Calculated properties

rhombohedral calcium cyanamide in R-3m by DFT (PBEsol) => mean electron mass 0.60 electron masses
rhombohedral MoTiN2 in R3m by PET-MAD-S 1.6 (machine-learned potential) => elastic constant C44 15.54 GPa, Poisson's ratio (Hill average) 0.418, longitudinal speed of sound in a polycrystal 6.649 km/s, transverse speed of sound in a polycrystal 2.500 km/s, elastic Debye temperature 370.7 K
rock-salt scandium arsenide in Fm-3m by DFT (PBEsol) => lattice constant a 5.410 Å, density 5.029 g/cm³, mean distance to the nearest neighbour 2.705 Å [measured: a = 5.487 Å (NaCl type)]
tetragonal GaScInN3 in I4mm by r2SCAN meta-GGA => computed smallest direct gap 1.544 eV
zinc-blende ZnS in F-43m, -1.6% uniaxial strain along [111] by PET-OMAD-S (machine-learned potential) => energy relative to the unstrained cell 1.796 meV/atom, uniaxial stress, positive in tension -1.869 GPa
zinc-blende CdS in F-43m, -1.5% biaxial strain in the (111) plane by GLLB-SC => mean electron mass 0.17 electron masses [measured: unstrained CdS (P63mc): electron mass = 0.2 m_e (at Γ)]
half-Heusler ScPtSb in F-43m by PET-OMAD-S (machine-learned potential) => bulk modulus 110 GPa
rutile MgF2 in P42/mnm by HSE06 hybrid DFT => computed band gap 9.33 eV [measured: band gap = 12.0 eV]
tetragonal TiMo2 in I4/mmm by DFT (PBE) => volume 15.8 Å³ per atom
D022 VAl3 in I4/mmm by PET-OMAD-S (machine-learned potential) (remark: without LO-TO splitting) => top optical phonon 380 cm⁻¹
TaNbRu2 in P4/mmm by PET-OMAD-S (machine-learned potential) (remark: without LO-TO splitting) => top optical phonon 215 cm⁻¹
ZrCu2Zn in Fm-3m by DFT (PBEsol) => elastic constant C44 64.54 GPa, Poisson's ratio (Hill average) 0.350, longitudinal speed of sound in a polycrystal 4.944 km/s, transverse speed of sound in a polycrystal 2.376 km/s, elastic Debye temperature 327.0 K